Computed values

We ran HSE06 on r2SCAN geometries on cleavage through a sheet of P on Si sites in the (111) plane of Si (Fd-3m) (3.9 P per nm² or 1 per 2 primitive cells of the plane, neutral cell, cut between atomic planes 2.36 Å apart) (remark: not checked against measurements; may depend on the slab's thickness; less certain, as the guest may lift the face's reconstruction) and found that its change in relaxed work of separation per P atom (bulk-to-surface segregation energy, negative if embrittling) is -1.61 eV, its relative change in relaxed cleavage energy compared with the pristine crystal is -32.9 % and its relaxed work of separation W_sep (both surfaces combined) is 2.05 J/m^2.